{"formula": "LiAgIn2Te4", "sg": "I-4", "case": "temperature: 300", "xc": "PBEsol", "lattice thermal conductivity along c at 300 K by the Boltzmann equation in PBEsol [W/(m K)]": 2.16}
{"formula": "Rh3Sn2Bi", "sg": "P6mm", "xc": "r²SCAN", "volume [Å³/atom]": 19.9}
{"formula": "2H-WS2", "xc": "r2SCAN+D4", "density [g/cm³]": 7.53, "energy above competing phases [meV/atom]": -921, "measured": "density = 7.5 g/cm³ (hexagonal, 298 K)"}
{"formula": "defect chalcopyrite CdGa2Te4", "sg": "I-4", "case": "(100) surface", "xc": "r2SCAN+rVV10", "surface energy [J/m2]": 0.52}